formula  space group  system  theory  calculated energy band gap [eV]
KRbCd₂Ir₂Cl₁₂  No. 5  [100] axis strained by +2%, remaining dimensions unchanged  GLLB-SC  3.82